Computed values

## OH-terminated α-cristobalite SiO2(101) with 4.9 single Si-OH groups per nm², band of the bend of OH bonded to Si (mixed with the motion of the slab's own bonds; Si-O stretch of OH bonded to Si; 2 modes per cell) at the reacting site before the step O-HfCl3* + H2O2 → O-HfCl2(OOH)* + HCl (earlier: HfCl4 binds at O-H and loses Cl as HCl), 1.6 nm² cell
DFT-PBEsol results
remark: not checked against measurements; less sure, as it couples to atoms that were held; rough, from few k-points
infrared intensity per cell, sum of the two in-plane polarizations: 390 km/mol

## indium at the coincidence-lattice interface of rhodium (111) with the oxygen-terminated (0001) face of α-quartz SiO2, one solute atom per 0.81 nm², matched at 13:4 surface cells, rotated by 13.9°, SiO2 strained by -1.5% and -1.5%
DFT-r2SCAN results
remark: this method missed its lab check; an idealized interface, with no sites tried inside the SiO2; the host has moments that may be an artifact; the fracture surfaces are metastable; the bare oxygen-rich face may have a lower form
Rice-Wang change in work of separation per solute atom, solute on the Rh fracture surface (negative if embrittling): -0.88 eV
areal change in interface separation energy caused by the solute, solute left on the Rh surface: -0.17 J/m2

## amorphous multicomponent oxide with In, Ga and Zn cations in a mole ratio of 1:1:2, O atom (neighbours Zn at 1.87 Å (which has 3 O), Zn at 1.96 Å (4 O), Zn at 1.97 Å (5 O), In at 2.26 Å (5 O); 2.96 Å from the defect) at an O vacancy (charge +2; the missing O was bonded to 1 Ga and 2 Zn; nearest metals Zn at 2.4 Å, Zn at 2.5 Å, Ga at 3.0 Å, Zn at 3.1 Å and Ga at 3.3 Å)
DFT-r2SCAN results
remark: such values missed their lab check; a learned potential made the glass
¹⁷O quadrupole coupling C_Q (eQV_zz/h): 2.41 MHz
EFG asymmetry parameter η: 0.58

## the gas-phase ligand exchange RuH3(O)F + SiH4 → RuH4(O) + SiH3F
ωB97X-D3(BJ) results
Si–H bond length (reacting bond, second reactant): 1.48 Å
MBO of the reacting Si–H bond in reactant 2: 0.96
net atomic charge of Si in the second reactant from Hirshfeld analysis: 0.29 e

## (2×1)-reconstructed Si(100) surface with one Si–OH and one Si–H per dimer, all Si–OH on the same side of the row, B atom (bonded to 3 C, and to O of the surface) of intact adsorbed BMe3, coverage 0.85 per nm²
PBEsol ΔSCF on r²SCAN+rVV10 geometries results
remark: not checked against measurements; the surface is metastable, as it has a lower form
core-level B 1s binding-energy shift (relative to B bonded to 3 C in gaseous BMe3): -2.47 eV

## HfO2 (space group Pca21, No. 29), defect pair of Si incorporated on the Hf sublattice and a native O interstitial, charge +2, at a 3-fold site of O, C1 symmetry, atom: the defect's O with the shorter distance to its nearest O, with 1 O, 1 Si and 1 Hf as neighbours
DFT-r2SCAN results
largest principal self-force constant with all other atoms frozen: 33.8 eV/Å²
on-site force constant along the intermediate principal axis (all other atoms fixed): 18.6 eV/Å²
self-force constant along the softest principal axis with the rest of the lattice frozen: 5.60 eV/Å²

## TiSi (space group Pnma, No. 62), Bi incorporated on the Ti sublattice, rich limits set by the pure elements or spontaneous vacancies, ignoring other compounds
RPBE on r²SCAN geometries results
remark: not checked against measurements
defect formation energy of dissolved Bi, Ti-rich chemical potentials, bulk Bi reference: 5.47 eV
defect formation energy of dissolved Bi, Si-rich chemical potentials, bulk Bi reference: 3.99 eV

## amorphous multicomponent oxide with In, Ga and Zn cations in a mole ratio of 2:1:2, In atom (with a share of the trapped electrons; neighbours O at 2.06, 2.21 and 2.33 Å; nearest metal Ga at 2.70 Å; 2.45 Å from the defect) at interstitial H (charge -1; as a hydroxyl; nearest metals Zn at 2.3 Å, Zn at 2.4 Å, In at 2.4 Å, Zn at 2.5 Å and Ga at 3.3 Å)
LAK ΔSCF on r²SCAN geometries results
remark: not checked against measurements; a learned potential made the glass; it may ionize in a larger cell; metals trap two of the electrons, and in HSE06 such forms are almost never as stable as charge +1; without the cell's charged background, about 0.2 eV higher per unit of positive charge
In 3d XPS binding energy shift vs. the mean over In atoms in the defect-free film: -0.53 eV